First-principles data

At the r2SCAN level, a (11-20)-oriented CuPt-ordered GaP0.5As0.5 surface (#160) (11.8 Å film) shows an ionisation energy of 5.3 eV. At the LDA level, Be2CaGe2 (#129) shows a near-Fermi-level density of states (DOS, window half-width ≈ 0.4 eV) of 0.135 states/eV per atom. At the PBE level, the (010) surface of Pd4Co2Si3 (Amm2) (10.3 Å film) shows a near-Fermi-level density of states (DOS, window half-width ≈ 0.2 eV) of 0.636 states/eV per atom, a spin polarization around the Fermi energy of -41.87 % and a largest local spin magnetic moment μ_spin of 0.892 Bohr magnetons. According to PBE, PdAu (P4/nmm) (remark: doubtful) has a near-Fermi-level density of states (DOS, window half-width ≈ 0.2 eV) of 0.821 states/eV per atom. At the PBEsol level, a neutral B-on-P antisite in InB2P2As (I-4m2) (30-atom cell) shows a near-Fermi-level density of states (DOS, window half-width ≈ 0.4 eV) of 0.114 states/eV per atom. At the LDA level, PbSi2Ge3 (I-4m2) (remark: doubtful) shows a near-Fermi-level density of states (DOS, window half-width ≈ 0.2 eV) of 0.087 states/eV per atom. According to PBE, a (11-20)-oriented AlIn2As3 surface (#156) (6.4 Å film) has an E_surf of 0.5 J/m2. According to PET-OMat-S (machine-learned potential), the (010) surface of PdNiSi2 (Pmc21) (5.8 Å film) has an E_surf of 1.5 J/m2. At the PBE level, a thin film exposing the (110) face of AlP (about 10 Å thick, with As for the outermost P) shows an EA of 4.7 eV. According to PBE, a (001)-oriented NbPS surface (#71) (12.0 Å film) has a workfunction of 5.1 eV. According to rev-vdW-DF2, a free-standing 2D crystal of ordered PtS0.5Se1.5 (#6) (1 layer) (remark: doubtful) has an ionisation energy of 6.2 eV. At the PBE level, Ba substituting for Cs (15-fold site) in Cs4PdPtC4 (P-3m1) (25% Ba) shows a lattice constant a of 5.566 angstrom, an average distance from the impurity site to the 15 nearest atoms of 3.836 angstrom and an atomic volume change ΔΩ/Ω_0 of -6.158 %.